1. amorphous SiO2 with 4.1 OH per nm², reaction O-[C3H9Si]* + WF6 → O-WF5* + [C3H9Si]F at a full inhibitor layer of (dimethylamino)trimethylsilane (bound by SiMe3(NMe2) + H* → SiC3H9* + C2H7N; 2.8 per nm²), less one molecule per cell,, 1.45 nm² cell: r2SCAN+rVV10 (remark: one patch of a glass that a learned potential made; the slab has a lower form) interatomic distance between the reacting silicon and fluorine atoms at the transition state 1.96 Å, interatomic distance between the reacting tungsten and oxygen atoms at the transition state 2.06 Å, interatomic distance between the reacting silicon and oxygen atoms at the transition state 2.10 Å, interatomic distance between the reacting tungsten and fluorine atoms at the transition state 2.00 Å
2. amorphous HfO2 with 6.7 OH/nm², reaction O-[C3H9Si]* + Hf(NEtMe)4 → O-Hf(NEtMe)3* + [C3H9Si]NEtMe (Hf(NEtMe)4 = tetrakis(ethylmethylamido)hafnium) at a full inhibitor layer of (dimethylamino)trimethylsilane (bound by SiMe3(NMe2) + H* → SiC3H9* + C2H7N; 2.5 per nm²), less one molecule per cell,, supercell area of 1.19 nm²: r2SCAN+rVV10 (remark: one patch of a glass that a learned potential made; other bonds change too) Bader charge of the reacting O atom at the transition state -1.43 e, Bader charge of the reacting Si atom at the transition state 2.95 e, Bader charge of the reacting Hf atom at the transition state 2.47 e, Bader charge of the reacting N atom at the transition state -1.38 e
3. substitutional F at the O site in amorphous InGaZnO4, at an O site originally bonded to Ga at 1.93 Å, Zn at 1.95 Å, Ga at 1.97 Å: r2SCAN (remark: a learned potential made the glass; not checked against measurements; one site in one model) reaction energy Er for occupying the vacant O site from ½F2 (charge state going from 0 to +1, electron chemical potential at the CBM, negative if downhill) -5.44 eV, reaction energy Er for occupying the vacant O site from ½F2 (charge state going from +2 to +1, electron chemical potential at the CBM, negative if downhill) -3.97 eV
4. CH3Br/β-Mo2N(001) (mixed Mo/N termination): optB88-vdW//rev-vdW-DF2 (remark: the same calculation in rev-vdW-DF2 missed its lab check) adsorbate binding energy (negative = attractive) -0.90 eV, formation energy referenced to gas-phase CH4, HBr and H2 -0.17 eV